DFT results

We ran ωB97X-D3(BJ) on gaseous Ru(PF3)3 (name: tris(trifluorophosphine)ruthenium) (remark: a ground state's spin is unsure) and found that its min. Ru-P distance (centre to ligand) is 2.092 Å, its largest Ru–P separation between centre and ligand is 2.177 Å, its smallest angle between two Ru–P bonds at the same Ru atom is 90 deg and its ∠(P–Ru–P)_max is 132 deg.